Relaxed structures from a DFT study of these cases:
- B2H6 adsorbed on Si0.5Ge0.5(100)-(2×1), with one H on each dimer atom
- the reaction Ge-H* + B2H6 → Ge-B2H5* + H2 on Si0.5Ge0.5(100)-(2×1), with one H on each dimer atom
- the reaction Si-H* + B2H6 → Si-B2H5* + H2 on Si0.5Ge0.5(100)-(2×1), with one H on each dimer atom
- the reaction B2H6 → B2H5* + H* (opening one of the surface's Si-Ge bonds) on Si0.5Ge0.5(100)-(2×1), with one H on each dimer atom

They can include metastable forms and reference structures, such as a clean host or a free molecule. Learned potentials proposed many of the starting structures, and made any amorphous part.

A slab (B2Ge28H30Si28), relaxed in r2SCAN+rVV10 with the first 32 atoms held:
88
Lattice="11.0667 0 0 0 11.0667 0 0 0 30" pbc="T T F"
H 3.598 0.842 6.015
H 9.121 0.841 6.006
H 4.704 1.916 6.021
H 10.257 1.954 6.036
H 0.807 3.582 6.037
H 6.372 3.599 6.017
H 1.93 4.685 6.029
H 7.483 4.721 6.046
H 9.133 6.326 6.044
H 3.584 6.371 6
H 4.724 7.488 6.036
H 10.237 7.505 6.044
H 0.831 9.102 6.049
H 6.342 9.119 6.042
H 1.928 10.234 6.017
H 7.467 10.225 6.018
Ge 2.767 0 6.959
Ge 8.3 0 6.959
Si 0 2.767 6.959
Ge 5.533 2.767 6.959
Ge 2.767 5.533 6.959
Si 8.3 5.533 6.959
Si 0 8.3 6.959
Si 5.533 8.3 6.959
Si 1.383 1.383 8.343
Ge 6.917 1.383 8.343
Si 4.15 4.15 8.343
Ge 9.683 4.15 8.343
Si 1.383 6.917 8.343
Si 6.917 6.917 8.343
Ge 4.15 9.683 8.343
Ge 9.683 9.683 8.343
Si 2.724 2.807 9.675
Si 0.051 5.512 9.703
Ge 5.533 5.533 9.721
Ge 2.753 8.277 9.742
Si 8.258 8.303 9.688
Si 5.55 11.046 9.714
Ge 11.064 0.046 9.76
Ge 8.333 2.741 9.786
Ge 4.118 1.384 10.984
Ge 9.666 6.9 10.985
Si 1.369 4.129 11.137
Si 6.934 4.163 11.058
Si 1.395 9.701 11.055
Si 9.717 1.4 11.229
Ge 4.16 6.917 11.222
Ge 6.905 9.666 11.168
Ge 5.535 2.776 12.363
Si 8.28 5.543 12.355
Ge 11.054 8.324 12.361
Si 2.769 11.057 12.353
Si 0.038 2.766 12.581
Ge 2.728 5.491 12.622
Si 5.535 8.303 12.637
Ge 8.341 11.06 12.631
Si 1.46 1.287 13.821
Si 6.987 6.838 13.839
Si 4.081 9.773 13.832
Ge 6.831 1.436 13.926
Ge 9.633 4.24 13.851
Ge 1.283 6.987 13.932
Si 9.78 9.61 13.906
Ge 4.227 4.073 13.95
Si 5.001 0.449 15.104
Ge 3.267 2.168 15.143
Si 6.07 5.073 15.109
Si 10.513 6.06 15.132
Ge 8.791 7.79 15.113
Ge 2.262 8.882 15.12
Si 0.507 10.594 15.067
Ge 7.779 3.32 15.155
H 2.648 5.409 16.437
H 5.352 0.035 16.494
H 5.739 5.486 16.503
H 10.831 5.672 16.536
H 8.366 8.16 16.543
H 0.163 11.005 16.461
H 2.848 2.49 16.585
H 8.186 2.979 16.598
H 2.663 8.557 16.567
B 2.473 5.246 17.604
H 1.679 4.463 18.012
H 3.634 5.022 18.178
H 2.254 6.414 18.165
H 4.206 6.971 18.326
B 3.414 6.19 18.742
H 3.24 6.028 19.906

A slab (B2Ge28H30Si28), relaxed in r2SCAN+rVV10 with the first 32 atoms held:
88
Lattice="11.0667 0 0 0 11.0667 0 0 0 30" pbc="T T F"
H 3.598 0.842 6.015
H 9.121 0.841 6.006
H 4.704 1.916 6.021
H 10.257 1.954 6.036
H 0.807 3.582 6.037
H 6.372 3.599 6.017
H 1.93 4.685 6.029
H 7.483 4.721 6.046
H 9.133 6.326 6.044
H 3.584 6.371 6
H 4.724 7.488 6.036
H 10.237 7.505 6.044
H 0.831 9.102 6.049
H 6.342 9.119 6.042
H 1.928 10.234 6.017
H 7.467 10.225 6.018
Ge 2.767 0 6.959
Ge 8.3 0 6.959
Si 0 2.767 6.959
Ge 5.533 2.767 6.959
Ge 2.767 5.533 6.959
Si 8.3 5.533 6.959
Si 0 8.3 6.959
Si 5.533 8.3 6.959
Si 1.383 1.383 8.343
Ge 6.917 1.383 8.343
Si 4.15 4.15 8.343
Ge 9.683 4.15 8.343
Si 1.383 6.917 8.343
Si 6.917 6.917 8.343
Ge 4.15 9.683 8.343
Ge 9.683 9.683 8.343
Si 2.725 2.806 9.675
Si 0.05 5.514 9.703
Ge 5.533 5.533 9.721
Ge 2.752 8.278 9.742
Si 8.258 8.305 9.688
Si 5.551 11.047 9.714
Ge 11.063 0.045 9.76
Ge 8.333 2.739 9.787
Ge 4.121 1.384 10.984
Ge 9.666 6.903 10.986
Si 1.368 4.128 11.134
Si 6.933 4.16 11.058
Si 1.393 9.701 11.056
Si 9.713 1.396 11.231
Ge 4.162 6.919 11.22
Ge 6.908 9.669 11.172
Ge 5.539 2.772 12.368
Si 8.28 5.542 12.35
Ge 11.048 8.329 12.367
Si 2.769 11.056 12.35
Si 0.036 2.763 12.577
Ge 2.729 5.492 12.614
Si 5.538 8.306 12.637
Ge 8.34 11.059 12.646
Si 1.46 1.286 13.815
Ge 9.631 4.238 13.844
Si 6.989 6.836 13.835
Si 4.081 9.776 13.832
Ge 6.829 1.438 13.946
Ge 4.226 4.076 13.944
Ge 1.286 6.987 13.925
Si 9.779 9.61 13.926
Si 4.988 0.455 15.111
Ge 3.256 2.178 15.142
Si 6.065 5.08 15.108
Si 10.525 6.046 15.129
Ge 8.797 7.772 15.116
Ge 2.269 8.875 15.12
Si 0.518 10.593 15.071
Ge 7.779 3.332 15.159
H 5.32 0.028 16.502
H 5.722 5.497 16.5
H 10.861 5.646 16.527
H 8.355 8.111 16.546
H 0.199 11.018 16.464
H 8.334 0.074 16.569
H 2.825 2.519 16.577
H 8.2 3.016 16.602
H 2.67 8.537 16.565
B 8.155 0.17 17.744
H 7.347 0.917 18.191
H 7.952 10.039 18.243
H 9.309 0.385 18.335
H 9.915 9.505 18.371
B 9.11 10.249 18.83
H 8.935 10.341 20.001

A slab (B2Ge28H30Si28), relaxed in r2SCAN+rVV10 with the first 32 atoms held:
88
Lattice="11.0667 0 0 0 11.0667 0 0 0 30" pbc="T T F"
H 3.598 0.842 6.015
H 9.121 0.841 6.006
H 4.704 1.916 6.021
H 10.257 1.954 6.036
H 0.807 3.582 6.037
H 6.372 3.599 6.017
H 1.93 4.685 6.029
H 7.483 4.721 6.046
H 9.133 6.326 6.044
H 3.584 6.371 6
H 4.724 7.488 6.036
H 10.237 7.505 6.044
H 0.831 9.102 6.049
H 6.342 9.119 6.042
H 1.928 10.234 6.017
H 7.467 10.225 6.018
Ge 2.767 0 6.959
Ge 8.3 0 6.959
Si 0 2.767 6.959
Ge 5.533 2.767 6.959
Ge 2.767 5.533 6.959
Si 8.3 5.533 6.959
Si 0 8.3 6.959
Si 5.533 8.3 6.959
Si 1.383 1.383 8.343
Ge 6.917 1.383 8.343
Si 4.15 4.15 8.343
Ge 9.683 4.15 8.343
Si 1.383 6.917 8.343
Si 6.917 6.917 8.343
Ge 4.15 9.683 8.343
Ge 9.683 9.683 8.343
Si 2.725 2.807 9.675
Si 0.051 5.513 9.703
Ge 5.533 5.534 9.721
Ge 2.754 8.277 9.742
Si 8.258 8.303 9.688
Si 5.55 11.046 9.714
Ge 11.064 0.045 9.76
Ge 8.333 2.741 9.786
Ge 4.118 1.384 10.984
Ge 9.665 6.9 10.985
Si 1.37 4.13 11.136
Si 6.933 4.163 11.058
Si 1.395 9.701 11.055
Si 9.716 1.399 11.228
Ge 4.161 6.918 11.223
Ge 6.904 9.665 11.169
Ge 5.534 2.775 12.363
Si 8.279 5.543 12.355
Ge 11.053 8.324 12.361
Si 2.769 11.056 12.353
Si 0.039 2.766 12.577
Ge 2.73 5.493 12.622
Si 5.535 8.304 12.642
Ge 8.34 11.058 12.631
Si 1.459 1.289 13.817
Ge 9.634 4.238 13.846
Si 6.989 6.836 13.843
Si 4.079 9.775 13.837
Ge 6.829 1.435 13.927
Ge 1.285 6.99 13.932
Si 9.779 9.609 13.906
Ge 4.23 4.075 13.951
Si 4.997 0.454 15.106
Ge 3.261 2.173 15.141
Si 6.077 5.068 15.111
Si 10.518 6.054 15.129
Ge 8.796 7.786 15.116
Ge 2.257 8.887 15.122
Si 0.503 10.599 15.065
Ge 7.785 3.317 15.152
H 5.348 0.042 16.497
H 5.753 5.471 16.511
H 2.863 5.654 16.457
H 10.842 5.654 16.529
H 8.372 8.155 16.546
H 0.159 11.011 16.458
H 2.831 2.5 16.579
H 8.193 2.975 16.595
H 2.647 8.565 16.573
B 3.024 5.813 17.627
H 3.813 6.595 18.047
H 3.238 4.644 18.188
H 1.858 6.036 18.189
H 1.281 4.086 18.313
B 2.067 4.864 18.747
H 2.223 5.018 19.914

A slab (B2Ge28H30Si28), relaxed in r2SCAN+rVV10 with the first 32 atoms held:
88
Lattice="11.0667 0 0 0 11.0667 0 0 0 30" pbc="T T F"
H 3.598 0.842 6.015
H 9.121 0.841 6.006
H 4.704 1.916 6.021
H 10.257 1.954 6.036
H 0.807 3.582 6.037
H 6.372 3.599 6.017
H 1.93 4.685 6.029
H 7.483 4.721 6.046
H 9.133 6.326 6.044
H 3.584 6.371 6
H 4.724 7.488 6.036
H 10.237 7.505 6.044
H 0.831 9.102 6.049
H 6.342 9.119 6.042
H 1.928 10.234 6.017
H 7.467 10.225 6.018
Ge 2.767 0 6.959
Ge 8.3 0 6.959
Si 0 2.767 6.959
Ge 5.533 2.767 6.959
Ge 2.767 5.533 6.959
Si 8.3 5.533 6.959
Si 0 8.3 6.959
Si 5.533 8.3 6.959
Si 1.383 1.383 8.343
Ge 6.917 1.383 8.343
Si 4.15 4.15 8.343
Ge 9.683 4.15 8.343
Si 1.383 6.917 8.343
Si 6.917 6.917 8.343
Ge 4.15 9.683 8.343
Ge 9.683 9.683 8.343
Si 2.725 2.806 9.675
Si 0.05 5.514 9.703
Ge 5.533 5.533 9.721
Ge 2.752 8.278 9.742
Si 8.258 8.305 9.688
Si 5.551 11.047 9.715
Ge 11.063 0.046 9.76
Ge 8.333 2.739 9.787
Ge 4.121 1.384 10.984
Ge 9.666 6.903 10.986
Si 1.367 4.128 11.134
Si 6.933 4.161 11.059
Si 1.392 9.701 11.055
Si 9.713 1.396 11.232
Ge 4.162 6.919 11.22
Ge 6.909 9.669 11.171
Si 2.768 11.057 12.349
Ge 5.539 2.772 12.368
Si 8.28 5.544 12.351
Ge 11.048 8.329 12.367
Si 0.036 2.763 12.577
Ge 2.729 5.492 12.613
Si 5.538 8.306 12.637
Ge 8.341 11.059 12.646
Si 1.459 1.286 13.816
Ge 9.631 4.239 13.844
Si 6.99 6.837 13.837
Si 4.08 9.776 13.829
Ge 6.83 1.437 13.945
Ge 4.226 4.076 13.944
Ge 1.285 6.987 13.925
Si 9.78 9.61 13.927
Si 4.986 0.455 15.107
Ge 3.255 2.179 15.141
Si 6.063 5.08 15.108
Si 10.524 6.047 15.13
Ge 8.796 7.775 15.12
Ge 2.269 8.875 15.118
Si 0.519 10.593 15.073
Ge 7.778 3.333 15.157
H 5.314 0.026 16.497
H 5.721 5.495 16.501
H 10.862 5.645 16.527
H 0.203 11.016 16.468
H 8.363 0.062 16.558
H 2.826 2.519 16.577
H 8.199 3.017 16.6
H 8.356 8.119 16.551
H 2.673 8.536 16.563
B 8.467 10.914 17.726
H 9.245 10.121 18.146
H 7.275 10.652 18.211
H 8.636 0.989 18.353
H 6.672 1.518 18.432
B 7.449 0.722 18.85
H 7.556 0.5 20.012

A slab (B2Ge28H30Si28), relaxed in r2SCAN+rVV10 with the first 32 atoms held:
88
Lattice="11.0667 0 0 0 11.0667 0 0 0 30" pbc="T T F"
H 3.598 0.842 6.015
H 9.121 0.841 6.006
H 4.704 1.916 6.021
H 10.257 1.954 6.036
H 0.807 3.582 6.037
H 6.372 3.599 6.017
H 1.93 4.685 6.029
H 7.483 4.721 6.046
H 9.133 6.326 6.044
H 3.584 6.371 6
H 4.724 7.488 6.036
H 10.237 7.505 6.044
H 0.831 9.102 6.049
H 6.342 9.119 6.042
H 1.928 10.234 6.017
H 7.467 10.225 6.018
Ge 2.767 0 6.959
Ge 8.3 0 6.959
Si 0 2.767 6.959
Ge 5.533 2.767 6.959
Ge 2.767 5.533 6.959
Si 8.3 5.533 6.959
Si 0 8.3 6.959
Si 5.533 8.3 6.959
Si 1.383 1.383 8.343
Ge 6.917 1.383 8.343
Si 4.15 4.15 8.343
Ge 9.683 4.15 8.343
Si 1.383 6.917 8.343
Si 6.917 6.917 8.343
Ge 4.15 9.683 8.343
Ge 9.683 9.683 8.343
Si 2.725 2.806 9.674
Si 0.05 5.513 9.702
Ge 5.534 5.534 9.72
Ge 2.754 8.278 9.741
Si 8.258 8.304 9.689
Si 5.551 11.046 9.715
Ge 11.063 0.045 9.76
Ge 8.332 2.739 9.787
Ge 4.119 1.384 10.984
Ge 9.665 6.901 10.986
Si 1.367 4.127 11.133
Si 6.934 4.163 11.058
Si 1.395 9.702 11.055
Si 9.712 1.395 11.231
Ge 4.165 6.922 11.22
Ge 6.908 9.668 11.171
Ge 5.537 2.774 12.363
Si 8.28 5.544 12.354
Ge 11.051 8.327 12.363
Si 2.769 11.056 12.353
Si 0.034 2.761 12.576
Ge 2.73 5.493 12.608
Si 5.54 8.308 12.642
Ge 8.34 11.058 12.645
Si 1.457 1.286 13.816
Ge 9.632 4.235 13.845
Si 6.992 6.839 13.843
Si 4.082 9.777 13.836
Ge 6.825 1.439 13.939
Ge 4.225 4.078 13.939
Ge 1.289 6.985 13.919
Si 9.782 9.605 13.921
Si 4.983 0.465 15.11
Ge 3.25 2.185 15.137
Si 6.061 5.08 15.108
Si 10.532 6.042 15.126
Ge 8.808 7.769 15.12
Ge 2.269 8.872 15.118
Si 0.517 10.588 15.068
Ge 7.774 3.331 15.155
H 5.313 0.059 16.507
H 5.717 5.49 16.501
H 10.872 5.643 16.523
H 0.192 11.003 16.464
H 8.216 10.999 16.467
H 2.822 2.528 16.573
H 8.185 3.008 16.6
H 8.391 8.114 16.557
H 2.666 8.531 16.564
B 8.06 10.814 17.634
H 7.263 10.032 18.04
H 7.864 0.906 18.222
H 9.228 10.566 18.182
H 9.824 1.439 18.359
B 9.03 0.658 18.773
H 8.875 0.474 19.937

A slab (B2Ge28H30Si28), relaxed in r2SCAN+rVV10 with the first 32 atoms held:
88
Lattice="11.0667 0 0 0 11.0667 0 0 0 30" pbc="T T F"
H 3.598 0.842 6.015
H 9.121 0.841 6.006
H 4.704 1.916 6.021
H 10.257 1.954 6.036
H 0.807 3.582 6.037
H 6.372 3.599 6.017
H 1.93 4.685 6.029
H 7.483 4.721 6.046
H 9.133 6.326 6.044
H 3.584 6.371 6
H 4.724 7.488 6.036
H 10.237 7.505 6.044
H 0.831 9.102 6.049
H 6.342 9.119 6.042
H 1.928 10.234 6.017
H 7.467 10.225 6.018
Ge 2.767 0 6.959
Ge 8.3 0 6.959
Si 0 2.767 6.959
Ge 5.533 2.767 6.959
Ge 2.767 5.533 6.959
Si 8.3 5.533 6.959
Si 0 8.3 6.959
Si 5.533 8.3 6.959
Si 1.383 1.383 8.343
Ge 6.917 1.383 8.343
Si 4.15 4.15 8.343
Ge 9.683 4.15 8.343
Si 1.383 6.917 8.343
Si 6.917 6.917 8.343
Ge 4.15 9.683 8.343
Ge 9.683 9.683 8.343
Si 2.725 2.805 9.675
Si 0.049 5.512 9.703
Ge 5.534 5.535 9.721
Ge 2.755 8.278 9.742
Si 8.257 8.303 9.689
Si 5.55 11.045 9.714
Ge 11.065 0.045 9.76
Ge 8.333 2.741 9.787
Ge 4.117 1.38 10.985
Ge 9.662 6.899 10.986
Si 1.367 4.127 11.133
Si 6.935 4.166 11.059
Si 1.399 9.703 11.056
Si 9.715 1.398 11.228
Ge 4.165 6.922 11.223
Ge 6.904 9.664 11.172
Ge 5.536 2.774 12.356
Si 8.277 5.546 12.362
Ge 11.052 8.325 12.355
Si 2.772 11.053 12.362
Si 0.036 2.764 12.579
Ge 2.73 5.493 12.609
Ge 8.339 11.058 12.632
Si 5.537 8.306 12.651
Si 1.458 1.287 13.821
Ge 6.827 1.438 13.924
Ge 4.226 4.075 13.935
Ge 9.632 4.237 13.851
Si 6.989 6.839 13.857
Ge 1.286 6.987 13.917
Si 9.782 9.607 13.904
Si 4.082 9.775 13.854
Si 4.995 0.467 15.112
Ge 3.257 2.184 15.14
Si 6.063 5.066 15.109
Si 10.529 6.049 15.129
Ge 8.808 7.783 15.119
Ge 2.256 8.873 15.124
Si 0.506 10.592 15.068
Ge 7.777 3.319 15.155
H 5.358 0.085 16.506
H 5.706 5.451 16.504
H 10.873 5.655 16.527
H 0.158 11.001 16.461
H 2.833 2.532 16.575
H 8.181 2.975 16.598
H 8.411 8.164 16.551
H 2.624 8.52 16.572
H 5.541 8.306 16.691
B 5.376 8.435 17.864
H 4.587 9.209 18.3
H 5.155 7.253 18.394
H 6.539 8.641 18.439
H 7.108 6.686 18.536
B 6.318 7.459 18.973
H 6.147 7.591 20.141

A slab (B2Ge28H28Si28), relaxed in r2SCAN+rVV10 with the first 32 atoms held:
86
Lattice="11.0667 0 0 0 11.0667 0 0 0 30" pbc="T T F"
H 3.598 0.842 6.015
H 9.121 0.841 6.006
H 4.704 1.916 6.021
H 10.257 1.954 6.036
H 0.807 3.582 6.037
H 6.372 3.599 6.017
H 1.93 4.685 6.029
H 7.483 4.721 6.046
H 9.133 6.326 6.044
H 3.584 6.371 6
H 4.724 7.488 6.036
H 10.237 7.505 6.044
H 0.831 9.102 6.049
H 6.342 9.119 6.042
H 1.928 10.234 6.017
H 7.467 10.225 6.018
Ge 2.767 0 6.959
Ge 8.3 0 6.959
Si 0 2.767 6.959
Ge 5.533 2.767 6.959
Ge 2.767 5.533 6.959
Si 8.3 5.533 6.959
Si 0 8.3 6.959
Si 5.533 8.3 6.959
Si 1.383 1.383 8.343
Ge 6.917 1.383 8.343
Si 4.15 4.15 8.343
Ge 9.683 4.15 8.343
Si 1.383 6.917 8.343
Si 6.917 6.917 8.343
Ge 4.15 9.683 8.343
Ge 9.683 9.683 8.343
Si 2.723 2.807 9.674
Si 0.05 5.513 9.703
Ge 5.533 5.535 9.72
Ge 2.754 8.278 9.742
Si 8.258 8.303 9.689
Si 5.55 11.046 9.715
Ge 11.065 0.045 9.76
Ge 8.333 2.74 9.787
Ge 4.115 1.383 10.982
Ge 9.664 6.898 10.987
Si 1.366 4.127 11.136
Si 6.934 4.165 11.058
Si 1.396 9.701 11.057
Si 9.717 1.398 11.23
Ge 4.163 6.92 11.222
Ge 6.906 9.665 11.17
Ge 5.529 2.78 12.356
Si 8.281 5.54 12.358
Ge 11.052 8.324 12.362
Si 2.77 11.057 12.357
Si 0.036 2.765 12.583
Ge 2.729 5.492 12.614
Si 5.539 8.304 12.643
Ge 8.34 11.06 12.635
Si 1.46 1.287 13.824
Si 6.99 6.832 13.845
Si 4.086 9.778 13.838
Ge 6.833 1.455 13.918
Ge 4.225 4.076 13.946
Ge 9.625 4.231 13.855
Ge 1.288 6.988 13.926
Si 9.781 9.608 13.912
Si 5.004 0.464 15.103
Ge 3.261 2.178 15.146
Si 6.073 5.062 15.107
Si 10.526 6.046 15.129
Ge 8.8 7.779 15.119
Ge 2.268 8.877 15.123
Si 0.511 10.591 15.072
Ge 7.794 3.315 15.198
H 5.357 0.047 16.495
H 5.727 5.48 16.5
H 10.863 5.653 16.53
H 8.377 8.148 16.55
H 0.167 11 16.466
H 2.837 2.519 16.584
H 2.664 8.536 16.569
B 8.284 2.711 17.109
H 7.532 1.682 17.43
H 9.412 2.453 17.388
H 5.916 2.763 18.044
H 7.803 3.536 18.009
B 7.042 2.506 18.334
H 7.346 2.117 19.415

A slab (B2Ge28H28Si28), relaxed in r2SCAN+rVV10 with the first 32 atoms held:
86
Lattice="11.0667 0 0 0 11.0667 0 0 0 30" pbc="T T F"
H 3.598 0.842 6.015
H 9.121 0.841 6.006
H 4.704 1.916 6.021
H 10.257 1.954 6.036
H 0.807 3.582 6.037
H 6.372 3.599 6.017
H 1.93 4.685 6.029
H 7.483 4.721 6.046
H 9.133 6.326 6.044
H 3.584 6.371 6
H 4.724 7.488 6.036
H 10.237 7.505 6.044
H 0.831 9.102 6.049
H 6.342 9.119 6.042
H 1.928 10.234 6.017
H 7.467 10.225 6.018
Ge 2.767 0 6.959
Ge 8.3 0 6.959
Si 0 2.767 6.959
Ge 5.533 2.767 6.959
Ge 2.767 5.533 6.959
Si 8.3 5.533 6.959
Si 0 8.3 6.959
Si 5.533 8.3 6.959
Si 1.383 1.383 8.343
Ge 6.917 1.383 8.343
Si 4.15 4.15 8.343
Ge 9.683 4.15 8.343
Si 1.383 6.917 8.343
Si 6.917 6.917 8.343
Ge 4.15 9.683 8.343
Ge 9.683 9.683 8.343
Si 2.724 2.806 9.674
Si 0.051 5.512 9.703
Ge 5.533 5.534 9.719
Ge 2.754 8.278 9.742
Si 8.258 8.304 9.688
Si 5.549 11.046 9.716
Ge 11.064 0.045 9.76
Ge 8.333 2.74 9.787
Ge 4.115 1.383 10.984
Ge 9.663 6.9 10.984
Si 1.369 4.126 11.135
Si 6.933 4.164 11.057
Si 1.396 9.703 11.056
Si 9.717 1.398 11.229
Ge 4.164 6.919 11.221
Ge 6.906 9.665 11.172
Ge 5.532 2.778 12.358
Si 8.28 5.544 12.353
Ge 11.053 8.324 12.358
Si 2.767 11.057 12.359
Si 0.037 2.765 12.581
Ge 2.732 5.489 12.614
Si 5.538 8.302 12.644
Ge 8.34 11.062 12.636
Si 1.457 1.288 13.828
Ge 9.621 4.23 13.842
Si 6.989 6.83 13.846
Si 4.084 9.776 13.837
Ge 6.829 1.452 13.924
Ge 4.229 4.073 13.948
Ge 1.287 6.984 13.921
Si 9.78 9.606 13.909
Si 5 0.459 15.106
Ge 3.261 2.176 15.148
Si 6.075 5.06 15.117
Si 10.522 6.045 15.12
Ge 8.8 7.779 15.115
Ge 2.268 8.871 15.12
Si 0.512 10.583 15.068
Ge 7.795 3.312 15.195
H 5.354 0.045 16.496
H 5.719 5.484 16.504
H 10.861 5.661 16.523
H 8.38 8.148 16.547
H 0.168 10.98 16.468
H 2.84 2.518 16.585
H 10.903 2.753 16.576
H 2.662 8.531 16.567
H 9.201 1.689 16.945
B 8.404 2.726 17.073
B 10.111 2.513 17.433
H 9.304 3.555 17.546
H 7.608 2.49 17.925
H 10.44 2.142 18.513

A slab (B2Ge28H30Si28), relaxed in r2SCAN+rVV10 with the first 32 atoms held:
88
Lattice="11.0667 0 0 0 11.0667 0 0 0 30" pbc="T T F"
H 3.598 0.842 6.015
H 9.121 0.841 6.005
H 4.704 1.916 6.021
H 10.257 1.954 6.036
H 0.807 3.582 6.037
H 6.372 3.599 6.017
H 1.93 4.685 6.029
H 7.483 4.721 6.046
H 9.133 6.326 6.044
H 3.584 6.371 6
H 4.724 7.489 6.036
H 10.237 7.505 6.044
H 0.831 9.102 6.049
H 6.342 9.119 6.042
H 1.928 10.234 6.017
H 7.467 10.225 6.018
Ge 2.767 0 6.959
Ge 8.3 0 6.959
Si 0 2.767 6.959
Ge 5.533 2.767 6.959
Ge 2.767 5.533 6.959
Si 8.3 5.533 6.959
Si 0 8.3 6.959
Si 5.533 8.3 6.959
Si 1.383 1.383 8.343
Ge 6.917 1.383 8.343
Si 4.15 4.15 8.343
Ge 9.683 4.15 8.343
Si 1.383 6.917 8.343
Si 6.917 6.917 8.343
Ge 4.15 9.683 8.343
Ge 9.683 9.683 8.343
Si 2.726 2.805 9.672
Si 0.054 5.51 9.704
Ge 5.551 5.527 9.72
Ge 2.731 8.288 9.742
Si 8.255 8.306 9.69
Si 5.553 11.044 9.714
Ge 0.003 0.029 9.759
Ge 8.324 2.761 9.787
Ge 4.12 1.381 10.981
Ge 9.664 6.899 10.983
Si 1.373 4.124 11.133
Si 6.957 4.191 11.104
Si 1.363 9.677 11.101
Si 9.713 1.399 11.185
Ge 4.163 6.924 11.171
Ge 6.907 9.668 11.177
Ge 5.541 2.776 12.361
Si 8.32 5.586 12.421
Ge 11 8.287 12.433
Si 2.766 11.049 12.352
Si 0.03 2.734 12.544
Ge 8.358 0.02 12.609
Ge 2.763 5.501 12.574
Si 5.51 8.288 12.609
Si 1.457 1.282 13.808
Ge 9.661 4.193 13.847
Si 4.084 9.771 13.829
Ge 6.834 1.438 13.926
Ge 4.23 4.081 13.933
Si 6.958 6.874 13.859
Ge 1.331 6.961 13.915
Si 9.743 9.643 13.942
Si 4.991 0.462 15.097
Ge 3.255 2.183 15.126
Si 6.066 5.078 15.111
Ge 2.271 8.871 15.118
Si 0.515 10.593 15.073
Ge 7.78 3.322 15.158
Si 0.026 5.489 15.238
Ge 8.13 8.44 15.251
H 7.051 9.539 15.416
H 0.933 4.568 15.983
H 10.296 6.23 16.254
H 5.321 0.067 16.498
H 5.713 5.47 16.509
H 0.21 11.018 16.471
H 2.828 2.522 16.563
H 8.183 2.98 16.603
H 2.669 8.534 16.566
B 8.557 7.83 17.181
H 8.33 6.717 17.532
H 9.776 8.156 17.54
H 7.936 8.652 17.999
H 9.367 10.089 18.038
B 9.156 8.969 18.375
H 9.34 8.594 19.487

A slab (B2Ge28H28Si28), relaxed in r2SCAN+rVV10 with the first 32 atoms held:
86
Lattice="11.0667 0 0 0 11.0667 0 0 0 30" pbc="T T F"
H 3.598 0.842 6.015
H 9.121 0.841 6.005
H 4.704 1.916 6.021
H 10.257 1.954 6.036
H 0.807 3.582 6.037
H 6.372 3.599 6.017
H 1.93 4.685 6.029
H 7.483 4.721 6.046
H 9.133 6.326 6.044
H 3.584 6.371 6
H 4.724 7.489 6.036
H 10.237 7.505 6.044
H 0.831 9.102 6.049
H 6.342 9.119 6.042
H 1.928 10.234 6.017
H 7.467 10.225 6.018
Ge 2.767 0 6.959
Ge 8.3 0 6.959
Si 0 2.767 6.959
Ge 5.533 2.767 6.959
Ge 2.767 5.533 6.959
Si 8.3 5.533 6.959
Si 0 8.3 6.959
Si 5.533 8.3 6.959
Si 1.383 1.383 8.343
Ge 6.917 1.383 8.343
Si 4.15 4.15 8.343
Ge 9.683 4.15 8.343
Si 1.383 6.917 8.343
Si 6.917 6.917 8.343
Ge 4.15 9.683 8.343
Ge 9.683 9.683 8.343
Si 2.724 2.806 9.676
Si 0.051 5.512 9.702
Ge 5.533 5.534 9.721
Ge 2.754 8.279 9.741
Si 8.258 8.303 9.689
Si 5.55 11.046 9.713
Ge 11.064 0.046 9.761
Ge 8.333 2.741 9.786
Ge 4.117 1.38 10.984
Ge 9.665 6.898 10.985
Si 1.366 4.127 11.137
Si 6.935 4.163 11.058
Si 1.397 9.702 11.056
Si 9.714 1.399 11.23
Ge 4.164 6.922 11.221
Ge 6.905 9.667 11.17
Ge 5.539 2.768 12.357
Si 8.279 5.544 12.356
Ge 11.052 8.325 12.359
Si 2.769 11.055 12.36
Si 0.033 2.765 12.583
Ge 2.732 5.492 12.612
Si 5.538 8.307 12.644
Ge 8.338 11.061 12.637
Si 1.459 1.29 13.822
Si 6.984 6.831 13.84
Si 4.082 9.775 13.845
Ge 6.825 1.44 13.936
Ge 4.238 4.075 13.933
Ge 9.624 4.237 13.855
Ge 1.286 6.985 13.922
Si 9.78 9.608 13.909
Si 4.991 0.461 15.116
Ge 3.259 2.186 15.141
Si 6.051 5.094 15.139
Si 10.522 6.051 15.13
Ge 8.796 7.78 15.112
Ge 2.258 8.878 15.12
Si 0.506 10.594 15.07
Ge 7.761 3.333 15.165
H 5.341 0.056 16.509
H 10.863 5.659 16.529
H 8.389 8.152 16.548
H 0.163 11.001 16.465
H 2.83 2.53 16.576
H 8.178 2.984 16.605
H 5.495 8.183 16.58
H 2.641 8.537 16.572
H 4.413 6.474 16.833
B 5.437 5.659 16.971
B 5.223 7.355 17.393
H 6.258 6.537 17.498
H 5.159 4.847 17.798
H 4.82 7.641 18.474
